BeCd3S4 (I-42m, no. 121) by HSE03 → calculated band gap 2.51 eV
ordered In0.25Sc0.75N (R3m, no. 160), (0001) in-plane biaxial strain of +1.2% by HSE → calculated band gap 2.78 eV
NbSiSe (P4/nmm, no. 129), under biaxial strain of +1.6% in the (001) plane, other dimensions fixed by HSE06+D3(BJ) → calculated band gap 0.00 eV
wurtzite ZnS (P63mc), +2.4% shear strain between [1-100] and [11-20] by HSE → calculated band gap 3.30 eV [expt.: unstrained ZnS (2H, P63mc): band gap 3.91 eV (2 K, gap at Gamma)]
Cu4ZnHgGe2S2Se6 (Cm, no. 8), (001) in-plane biaxial strain of -1.5% by HSE → calculated band gap 0.87 eV
La2STeH2 (P-3m1, no. 164), +1% [1-100] uniaxial strain by HSE → calculated band gap 2.50 eV
MgScRhPt (P4/nmm, no. 129) by r²SCAN → calculated band gap 0.00 eV
UCu2Sn2 (P4/nmm, no. 129) by GGA-PBEsol → calculated band gap 0.00 eV
Ca2MnBiO6 (C2/m, no. 12), -2.4% [010] uniaxial strain by v2-sregTM → calculated band gap 0.00 eV
MgLuNi2P2 (P-3m1, no. 164) by HSE12s → calculated band gap 0.00 eV
Cu4Ni2SiGeO10 (Cm), +2.25% uniaxial strain along [001], other dimensions held by HSE → calculated band gap 2.94 eV
Hf2Zr6ON (Fm-3m), -0.5% uniaxial strain along [110] by GGA-PBEsol → calculated band gap 0.00 eV
OCl2 (I4_1/amd, no. 141), under an applied pressure of 2 GPa by HSEsol → calculated band gap 2.88 eV
Ti4Mo3 (Cm) by GGA-PBEsol → calculated band gap 0.00 eV
C23H25NO4 (P-1, no. 2) by HISS → calculated band gap 2.78 eV
aluminum antimonide (AlSb) (Pa-3, no. 205) by WC → calculated band gap 0.00 eV [expt.: AlSb (F-43m): band gap 1.63 eV (300 K, bulk)]
La2Rh4FeSb3 (P-4m2, no. 115) by HSE03 → calculated band gap 0.00 eV
Ag3NO3Se (R3c, no. 161) by HSE → calculated band gap 1.83 eV
Mg5Y3 (I4/mmm, no. 139), in the Mg5Sc3 lattice by HSE → calculated band gap 0.00 eV
AgNiSn (F-43m, no. 216) by M06-SX → calculated band gap 0.00 eV
ordered PbGe0.5Si0.5 (R3m, no. 160) by HSE → calculated band gap 0.00 eV
carbon diselenide (CSe2) (Cmce, no. 64) by r²SCAN → calculated band gap 2.04 eV
Cu2ZnSi2 (C2/m), +2% biaxial strain in the (001) plane by r2SCAN-L → calculated band gap 0.00 eV
Ti4NbGa3 (I4/mmm, no. 139) by GGA-PBEsol → calculated band gap 0.00 eV